We ran PBEsol on Sc2InBN4 (#156) and found that its orientationally averaged effective hole mass (harmonic average) is 0.557 m_e.

We ran PBE+D3(BJ) on Sb4S3Se3 (Pm) and found that its orientationally averaged effective hole mass (harmonic average) is 0.546 m_e.

When WSTe (#8) (-2.4% uniaxial strain along [100]) is calculated with PBE+D3(BJ), the orientationally averaged effective hole mass (harmonic average) is 0.952 m_e, the strain-induced change in total energy is 1.897 meV/atom and the uniaxial stress (tension positive) is -1.245 GPa.

We ran PBE+D3(BJ) on InAlO3 (#160) (remark: doubtful) and found that its orientationally averaged effective hole mass (harmonic average) is 2.487 m_e.

We ran PBE+D3(BJ) on ordered W0.75Mo0.25S2 (#25) (-0.5% biaxial strain in the (010) plane) and found that its orientationally averaged effective hole mass (harmonic average) is 0.682 m_e, its strain-induced change in total energy is 0.914 meV/atom and its average in-plane stress (tensile positive) is -1.518 GPa.

When ZnCd2F2Br4 (#47) is calculated with PBEsol (remark: doubtful), the orientationally averaged effective hole mass (harmonic average) is 1.002 m_e.

When LaH2F (#191) is calculated with PBEsol (remark: doubtful), the orientationally averaged effective hole mass (harmonic average) is 0.343 m_e.

We ran PBE on NaLiTa2O6 (#146) (-3% biaxial strain in the (10-10) plane, other dimensions held) and found that its orientationally averaged effective hole mass (harmonic average) is 2.518 m_e, its strain-induced change in total energy is 21.35 meV/atom and its average in-plane stress (tensile positive) is -10.19 GPa.

When Ti2ZrO6 (#71) is calculated with PBEsol (remark: doubtful), the orientationally averaged effective hole mass (harmonic average) is 0.612 m_e.

We ran PBEsol on Li2LuInO4 (#119) (remark: doubtful) and found that its orientationally averaged effective hole mass (harmonic average) is 1.044 m_e, its C11 is 184.4 GPa and its C12 is 189.1 GPa.

When rhombohedral perovskite LAO (+1% biaxial strain in the (0001) plane) is calculated with LDA, the orientationally averaged effective hole mass (harmonic average) is 1.074 m_e, the strain-induced change in total energy is 2.713 meV/atom and the average in-plane stress (tensile positive) is 4.439 GPa.

We ran PBE on Ba3SnTi2O9 (#123) (at 16 GPa) (remark: doubtful) and found that its orientationally averaged effective hole mass (harmonic average) is 1.331 m_e.

When WTeO6 (#127) is calculated with PBEsol (remark: doubtful), the orientationally averaged effective hole mass (harmonic average) is 1.635 m_e.

We ran PBE+D3 on InGaS2 (P-6m2) and found that its orientationally averaged effective hole mass (harmonic average) is 0.328 m_e, its Hill shear modulus is 19.66 GPa, its polycrystalline Young's modulus (Hill) is 48.88 GPa, its C11 is 89.82 GPa and its C12 is 26.97 GPa.

When W2Mo2S7Se (Pm) (-1% uniaxial strain along [010]) is calculated with PBE+D3(BJ), the orientationally averaged effective hole mass (harmonic average) is 0.734 m_e, the strain-induced change in total energy is 1.361 meV/atom and the uniaxial stress (tension positive) is -2.341 GPa.

When GeSi2N4 (#6) (-3% biaxial strain in the (100) plane, other dimensions held) is calculated with RPBE, the orientationally averaged effective hole mass (harmonic average) is 1.363 m_e.

In the lab, CdS (P63mc) shows a hole mass of 0.8 m_e (300 K). When wurtzite CdS (P63mc) is calculated with mBJ, the orientationally averaged effective hole mass (harmonic average) is 0.585 m_e.

We ran WC on Ca2AuN (#225) (at 7.5 GPa) (remark: doubtful: the gap is so narrow that the bands may be inverted) and found that its orientationally averaged effective hole mass (harmonic average) is 0.223 m_e.

We ran PBEsol+D3(BJ) on InPS4 (#82) (at 3 GPa) and found that its orientationally averaged effective hole mass (harmonic average) is 0.753 m_e.

We ran PBE on M'-yttrium tantalate (-2.4% biaxial strain in the (001) plane) and found that its orientationally averaged effective hole mass (harmonic average) is 1.843 m_e, its strain-induced change in total energy is 11.99 meV/atom and its average in-plane stress (tensile positive) is -6.448 GPa.

We ran PBE on an ultrathin sheet of Bi2Sb4Se6Te3 (-2.4% biaxial strain in its plane) and found that its orientationally averaged effective hole mass (harmonic average) is 0.610 m_e, its strain-induced change in total energy is 8.784 meV/atom and its mean in-plane stress (σ_xx + σ_yy)/2 (negative in compression) is -2.035 N/m.

When SnGeSiCO8 (Imm2) is calculated with RPBE (remark: doubtful), the orientationally averaged effective hole mass (harmonic average) is 3.146 m_e.

When ordered AlSe0.75S0.25 (#156) is calculated with PBE+D2, the orientationally averaged effective hole mass (harmonic average) is 0.462 m_e.

When ordered MoSe0.75S1.25 (#8) (-3.6% biaxial strain in the (100) plane, other dimensions held) is calculated with GFN1-xTB (tight binding) (remark: doubtful: it relaxed to a cell whose proportions differ from the given one's by over 8%), the orientationally averaged effective hole mass (harmonic average) is 1.351 m_e, the strain-induced change in total energy is 28.49 meV/atom and the average in-plane stress (tensile positive) is -7.244 GPa.

We ran r²SCAN on PbSi4C5 (#160) (-2.4% biaxial strain in the (0001) plane) and found that its orientationally averaged effective hole mass (harmonic average) is 0.580 m_e.

We ran PBE on ordered W0.5Mo0.5S2 (#187) (+1.5% biaxial strain in the (0001) plane, other dimensions held) and found that its orientationally averaged effective hole mass (harmonic average) is 0.638 m_e.

We ran PBE on ZrSiC2 (#186) (+2.4% biaxial strain in the (0001) plane) and found that its orientationally averaged effective hole mass (harmonic average) is 0.872 m_e.

We ran AM05+U on ordered CdSe0.4Te0.6 (#119) and found that its orientationally averaged effective hole mass (harmonic average) is 0.135 m_e.

When tetragonal rutile tin dioxide is calculated with GLLB-SC, the orientationally averaged effective hole mass (harmonic average) is 1.692 m_e.

We ran PBEsol on wurtzite magnesium selenide (#186) (+5.4% shear strain between [0001] and [11-20]) and found that its orientationally averaged effective hole mass (harmonic average) is 0.520 m_e, its strain-induced change in total energy is 3.263 meV/atom and its stress in shear is 0.742 GPa.

When Cd3S2Se (#8) (-1.5% biaxial strain in the (100) plane) is calculated with PBEsol, the orientationally averaged effective hole mass (harmonic average) is 0.260 m_e, the strain-induced change in total energy is 2.753 meV/atom and the average in-plane stress (tensile positive) is -1.011 GPa.

We ran PBEsol on MnZnS2 (Cm) (remark: doubtful) and found that its orientationally averaged effective hole mass (harmonic average) is 0.922 m_e.